{"compound": "Ca3V2O8 (tricalcium divanadate)", "space_group": "C2/m", "method": "HSE", "computed band gap [eV]": 5.1, "measured": "Ca3V2O8 (R3c): optical gap = 3.5 eV (fundamental absorption boundary, optical absorption)"}
{"compound": "Re3Se2Te4", "space_group": "P-6m2", "method": "GGA-PBEsol", "density of states N(E) averaged over approximately EF ± 0.2 eV [states/eV per atom]": 0.836, "spin polarisation near the Fermi level [%]": 30.56, "max. atomic spin moment ms [μ_B]": 0.745}
{"compound": "SbSe4Te", "space_group": "C2/m", "method": "PET-MAD-S 1.6 (machine-learned potential)", "remark": "doubtful: it includes the strain energy of another functional's geometry", "energy difference ΔE with respect to the P2/m ordered configuration [meV per atom]": 3.260}
{"compound": "intermetallic CrCoPt6", "space_group": "P4mm", "method": "MACE-MPA-0 (machine-learned potential)", "enthalpy of formation [eV atom⁻¹]": -0.2}
{"compound": "AuZn2Pb", "space_group": "P4/mmm", "method": "PET-OMAD-S (machine-learned potential)", "Voigt–Reuss–Hill shear modulus [GPa]": 9.44, "Hill-averaged Young's modulus [GPa]": 27.10, "elastic constant C11 [GPa]": 89.13, "elastic constant C12 [GPa]": 73.98, "elastic constant C13 [GPa]": 59.67, "elastic constant C33 [GPa]": 79.41}
{"compound": "yttrium germanide (YGe3)", "space_group": "I4/mmm", "method": "SCAN", "density of states N(E) averaged over approximately EF ± 0.4 eV [states/eV per atom]": 0.407}
{"compound": "Nb2MoRu4Ag", "space_group": "P4/mmm", "system": "-3% biaxial strain in the (001) plane, other dimensions held", "method": "rSCAN", "density of states N(E) averaged over approximately EF ± 0.2 eV [states/eV per atom]": 0.732}
{"compound": "yttrium chromium silicide (YCr2Si2)", "space_group": "I4/mmm", "system": "+1% biaxial strain in the (001) plane", "method": "GGA-PBEsol", "out-of-plane strain normal to (001) [%]": -0.645}
{"compound": "intermetallic Co2PtPd", "space_group": "Pmmm", "method": "AM05", "magnetic moment [μ_B/atom]": 1.1}
{"compound": "zirconium iron nitride (Zr4FeN2)", "space_group": "Cmcm", "system": "spins alternating (001) planes", "method": "GGA-PBEsol", "density of states N(E) averaged over approximately EF ± 0.4 eV [states/eV per atom]": 0.553, "spin polarisation near the Fermi level [%]": -0.03, "energy relative to the ferromagnetically initialized state [meV per Fe atom]": 0.00}
{"compound": "lanthanum bismuth telluride (La2BiTe)", "space_group": "Fddd", "method": "PET-OMat-S (machine-learned potential)", "V/N [Å3/atom]": 36}
{"compound": "yttrium copper sulfide (YCuS2)", "space_group": "R-3m", "method": "r²SCAN", "computed smallest valence-to-conduction band gap at the same k-point [eV]": 2.601}